Simulation summary

* BaGaGeH (P3m1): GGA-PBE (remark: doubtful) mean distance to the nearest neighbour 2.170 Å, shortest distance from Ga to its first shell of neighbours 1.750 Å, longest distance from Ga to its first shell of neighbours 1.750 Å
* ZrTa3Si4 (Pm), +5.4% shear strain between [001] and [010]: GGA-PBEsol mean distance to the nearest neighbour 2.482 Å, shortest distance from Zr to its first shell of neighbours 2.595 Å, longest distance from Zr to its first shell of neighbours 2.791 Å
* alpha-TiNBr (Pmmn), -4.5% uniaxial strain along [001], other dimensions held: PBE+D3(BJ) mean distance to the nearest neighbour 2.192 Å, shortest distance from N to its first shell of neighbours 1.997 Å, longest distance from N to its first shell of neighbours 2.005 Å
* Pb6SeS5 (#12), biaxially strained by +1.5% in the (010) plane, cell otherwise fixed: GGA-PBE mean distance to the nearest neighbour 3.023 Å, shortest distance from S to its first shell of neighbours 3.010 Å, longest distance from S to its first shell of neighbours 3.083 Å